DFT results

Zr2Ni2Rh (space group P4/mbm, #127)
functional: r2SCAN meta-GGA
interband ε2 (3 eV): 19
interband ε2 (5 eV): 9.5

AuCr2S4 (space group Fd-3m)
functional: r2SCAN meta-GGA
interband ε2 (0.5 eV): 27
interband ε2 (0.75 eV): 7.3
interband ε2 (1 eV): 3.7
interband ε2 (1.25 eV): 3.3
interband ε2 (1.5 eV): 3.6
interband ε2 (2 eV): 7.2

Mg2Ir2Al (space group P4/mbm, #127)
functional: r2SCAN meta-GGA
interband ε2 (0.5 eV): 0.09
interband ε2 (0.75 eV): 1.7
interband ε2 (1 eV): 6.4
interband ε2 (1.25 eV): 7.4
interband ε2 (1.5 eV): 7.7
interband ε2 (2 eV): 19

La4Zn2N (space group C2/m)
functional: r2SCAN meta-GGA
interband ε2 (0.5 eV): 63
interband ε2 (0.75 eV): 47
interband ε2 (1 eV): 42
interband ε2 (1.25 eV): 32
interband ε2 (1.5 eV): 25
interband ε2 (2 eV): 15

Y3BiSb2 (space group P-3m1, #164)
functional: r2SCAN+rVV10
interband ε2 (0.5 eV): 3.4
interband ε2 (0.75 eV): 0.67
interband ε2 (1 eV): 8.7
interband ε2 (1.25 eV): 15
interband ε2 (1.5 eV): 13
interband ε2 (2 eV): 13

Ti2AuC (space group R-3m, #166)
functional: r2SCAN meta-GGA
interband ε2 (3 eV): 12
interband ε2 (5 eV): 12

ScRhIn (space group Pnma, #62)
functional: r2SCAN meta-GGA
interband ε2 (0.5 eV): 56
interband ε2 (0.75 eV): 45
interband ε2 (1 eV): 34
interband ε2 (1.25 eV): 27
interband ε2 (1.5 eV): 24
interband ε2 (2 eV): 23

V3W2 (space group C2/m, #12)
functional: r2SCAN meta-GGA
interband ε2 (0.5 eV): 81
interband ε2 (0.75 eV): 36
interband ε2 (1 eV): 25
interband ε2 (1.25 eV): 24
interband ε2 (1.5 eV): 26
interband ε2 (2 eV): 24

FeCoPt2 (space group P4/mmm, #123)
functional: r2SCAN meta-GGA
interband ε2 (3 eV): 16
interband ε2 (5 eV): 6.9

TaRuRhGa (space group I-4m2, #119)
functional: r2SCAN meta-GGA
interband ε2 (3 eV): 31
interband ε2 (5 eV): 14

La2Ir3PdAs4 (space group P-4m2)
functional: r2SCAN meta-GGA
interband ε2 (0.5 eV): 72
interband ε2 (0.75 eV): 36
interband ε2 (1 eV): 22
interband ε2 (1.25 eV): 19
interband ε2 (1.5 eV): 18
interband ε2 (2 eV): 11

CaRh2As2 (space group P4/nmm, #129)
functional: r2SCAN meta-GGA
interband ε2 (0.5 eV): 65
interband ε2 (0.75 eV): 48
interband ε2 (1 eV): 30
interband ε2 (1.25 eV): 24
interband ε2 (1.5 eV): 25
interband ε2 (2 eV): 11

LuAuGe (space group P6_3mc, #186)
functional: r2SCAN meta-GGA
interband ε2 (0.5 eV): 12
interband ε2 (0.75 eV): 16
interband ε2 (1 eV): 13
interband ε2 (1.25 eV): 13
interband ε2 (1.5 eV): 15
interband ε2 (2 eV): 24

BaMgCuSn2 (space group I-4m2, #119)
functional: r2SCAN meta-GGA
interband ε2 (0.5 eV): 20
interband ε2 (0.75 eV): 12
interband ε2 (1 eV): 8.6
interband ε2 (1.25 eV): 19
interband ε2 (1.5 eV): 18
interband ε2 (2 eV): 16

La5Zn (space group P4/mmm, #123)
functional: r2SCAN meta-GGA
interband ε2 (3 eV): 9.1
interband ε2 (5 eV): 3.2

MgIrSi2 (space group Cmcm, #63)
functional: r2SCAN meta-GGA
interband ε2 (0.5 eV): 22
interband ε2 (0.75 eV): 28
interband ε2 (1 eV): 21
interband ε2 (1.25 eV): 14
interband ε2 (1.5 eV): 11
interband ε2 (2 eV): 11

V6AlGe (space group Pm-3)
functional: r2SCAN meta-GGA
interband ε2 (3 eV): 20
interband ε2 (5 eV): 9.9

Ba2InHfO6 (space group Fm-3m, #225)
functional: r2SCAN meta-GGA
interband ε2 (3 eV): 0.04
interband ε2 (5 eV): 0.00

Si2Se (space group Cmcm, #63)
functional: r2SCAN+rVV10
interband ε2 (3 eV): 4.0
interband ε2 (5 eV): 19

LaRuSn (space group Pnma, #62)
functional: r2SCAN meta-GGA
interband ε2 (0.5 eV): 36
interband ε2 (0.75 eV): 25
interband ε2 (1 eV): 23
interband ε2 (1.25 eV): 26
interband ε2 (1.5 eV): 25
interband ε2 (2 eV): 18

Y6GeBi2Te3 (space group C2/m, #12)
functional: r2SCAN+rVV10
interband ε2 (3 eV): 9.4
interband ε2 (5 eV): 10

Sc2Pt5Al (space group Pbam, #55)
functional: r2SCAN meta-GGA
interband ε2 (0.5 eV): 41
interband ε2 (0.75 eV): 31
interband ε2 (1 eV): 24
interband ε2 (1.25 eV): 25
interband ε2 (1.5 eV): 30
interband ε2 (2 eV): 32

CoNi2Pt (space group I4/mmm, #139)
functional: r2SCAN meta-GGA
interband ε2 (0.5 eV): 67
interband ε2 (0.75 eV): 48
interband ε2 (1 eV): 34
interband ε2 (1.25 eV): 34
interband ε2 (1.5 eV): 32
interband ε2 (2 eV): 29

La2NiCuC (space group P4/mmm, #123)
functional: r2SCAN meta-GGA
interband ε2 (3 eV): 8.1
interband ε2 (5 eV): 6.1

Pd3PtAg3 (space group R-3, #148)
functional: r2SCAN meta-GGA
interband ε2 (3 eV): 10
interband ε2 (5 eV): 4.9

Ca2Pd3CuAl4 (space group P-4m2, #115)
functional: r2SCAN meta-GGA
interband ε2 (3 eV): 3.8
interband ε2 (5 eV): 5.7

La3SnO6 (space group Cmc21)
functional: r2SCAN meta-GGA
interband ε2 (3 eV): 0.64
interband ε2 (5 eV): 1.5

NdAgSn (space group P6_3mc, #186)
functional: r2SCAN meta-GGA
interband ε2 (0.5 eV): 2.3
interband ε2 (0.75 eV): 13
interband ε2 (1 eV): 18
interband ε2 (1.25 eV): 17
interband ε2 (1.5 eV): 18
interband ε2 (2 eV): 26

YTaCo2 (space group P4/mmm)
functional: r2SCAN meta-GGA
interband ε2 (0.5 eV): 45
interband ε2 (0.75 eV): 25
interband ε2 (1 eV): 16
interband ε2 (1.25 eV): 14
interband ε2 (1.5 eV): 16
interband ε2 (2 eV): 22

Sr3Al2Si4 (space group C2/m)
functional: r2SCAN meta-GGA
interband ε2 (3 eV): 21
interband ε2 (5 eV): 7.0

Li8Pr7Ge10 (space group Cmmm, #65)
functional: r2SCAN meta-GGA
interband ε2 (0.5 eV): 41
interband ε2 (0.75 eV): 21
interband ε2 (1 eV): 17
interband ε2 (1.25 eV): 15
interband ε2 (1.5 eV): 15
interband ε2 (2 eV): 17

Hf4BN2 (space group Cmcm, #63)
functional: r2SCAN meta-GGA
interband ε2 (0.5 eV): 44
interband ε2 (0.75 eV): 29
interband ε2 (1 eV): 31
interband ε2 (1.25 eV): 28
interband ε2 (1.5 eV): 24
interband ε2 (2 eV): 16